Simulation summary

Task: estimate the r2SCAN+rVV10 result for HfOHI (R-3m).
Answer: calculated band gap 2.65 eV